With r2SCAN meta-GGA, we obtain for a Ga atom (neighbours O at 1.92, 1.93, 1.94, 1.96 and 2.01 Å; nearest metal Ga at 2.92 Å; 5.17 Å from the defect) at an O vacancy (charge +1; the missing O was bonded to 3 Ga; nearest metals Ga at 1.9 Å, Ga at 2.4 Å, Ga at 3.0 Å, Ga at 3.2 Å and Ga at 3.7 Å) in a-Ga2O3 (remark: a learned potential made the glass; this form is never the stable one in HSE06) a l = 0 component of the spin population in the atom's PAW augmentation sphere of 0.004 electrons, a p contribution to the atom's net spin in its projector augmented-wave (PAW) sphere of 0.003 electrons and a d contribution to the atomic spin moment inside the PAW sphere of 0.001 electrons.
Calculations on F on O's site in HfZrO4 (P-1) (an ordered alloy, on the 2i site with 1 Hf + 2 Zr + 1 O neighbours at a mean 2.20 Å) with r2SCAN with HSE06 band edges + a polaron self-interaction correction (remark: the host's gap may be too narrow; this method missed its lab check) yield a charge-state transition level (+/0) referenced to the VBM of 4.88 eV and a charge-state transition level (+/0) under the CBM of 0.50 eV.
With LAK on r2SCAN geometries, we obtain for an O atom (bonded to 3 In and 1 Ga at 1.87 to 2.56 Å) in amorphous In-Ga-O with In:Ga = 3:1 (quenched structure 2, no defects) (remark: such values missed their lab check; a learned potential made the glass) a C_Q(¹⁷O) of 2.98 MHz.
Calculations on an O atom (bonded to 2 In and 2 Zn; 2.53 Å from the defect) at an O vacancy holding two H (charge +2; as one H on metal and a hydroxyl; the missing O was bonded to 2 In and 1 Ga; nearest metals Ga at 1.7 Å, In at 2.0 Å, In at 2.4 Å, Ga at 3.3 Å and Zn at 3.8 Å) in InGaZnO4 (amorphous, low density, 4.75 g/cm³) with HSE06 on r2SCAN geometries (remark: such values missed their lab check; a learned potential made the glass) yield a C_Q(¹⁷O) of 3.97 MHz.
Calculations on an O atom (bonded to 1 In and 3 Zn; 3.88 Å from the defect) at an O vacancy holding one H (charge +1; as H on metal; the missing O was bonded to 4 In; nearest metals In at 1.9 Å, In at 2.2 Å, In at 2.5 Å, Zn at 2.9 Å and In at 2.9 Å) in amorphous In-Zn-O with In:Zn = 1:2 with r2SCAN meta-GGA (remark: such values missed their lab check; a learned potential made the glass) yield a C_Q(¹⁷O) of 3.35 MHz and a ηQ of 0.67.
With r2SCAN on HSE06 geometries, we obtain for W on Hf's site in monoclinic HfO2 (P21/c) (charge -2, spin 1, about C1 symmetry, nucleus: W with 6 O at 2.03 to 2.36 Å, part of the defect and with the most spin) (remark: transition-metal guests' couplings missed their lab check; this charge is never the stable one; the orbital term is left out, and may be large; the isotropic part lacks core polarization; in a test radical the isotropic part was over 25% off the all-electron value) a ¹⁸³W anisotropic HFCC (A∥ − A_iso)/2 of 5.83 MHz.
With HSE06 (relaxed in HSE06), we obtain for a substitutional nitrogen impurity (N_O) in an amorphous oxide of In and Zn in the atomic ratio 2:1 (O site, first coordination shell in the undefected structure: 3 In at 2.04, 2.05, 2.11 Å) (remark: a learned potential made the glass; not checked against measurements, and a related check on crystals missed; one site in one model; includes a lasting rearrangement of the glass) a charge-state transition level (+/0) under the CBM of 0.71 eV, a charge-state transition level (+/−) referenced to the VBM of 1.39 eV and a charge-state transition level (+/0) referenced to the VBM of 1.28 eV.
With r2SCAN + T-matrix and Boltzmann transport, we obtain for Mn at a substitutional site (Mn_Si) in Si (neutral defect with 3 unpaired electrons) (remark: this method missed its lab check; leaves out scattering by the defect's spin or reorientation; rough, as its electronic state depends on the k-points; sensitive to a small gap between the defect's levels) a critical defect density nc for a 10% loss of lattice thermal conductivity (LTC) at 300 K of 5.3e+17 cm⁻³ and a critical defect density nc for a 50% loss of lattice thermal conductivity (LTC) at 300 K of 1.8e+19 cm⁻³.